Simulation summary

r2SCAN+rVV10 gives a surface Cu atom (bonded to 9 Cu, and to O of the adsorbate; 0.1 Å above the adsorbate-free surface's top heavy atom) beside intact adsorbed Si(OEt)4 on pristine copper (111) substrate (coverage 0.67 × 10¹⁴ cm⁻²) a length of the shortest copper–copper bond of 2.52 Å, a longest Cu–Cu bond length of 2.57 Å and a substrate–adsorbate bond distance d(Cu–O) of 2.35 Å.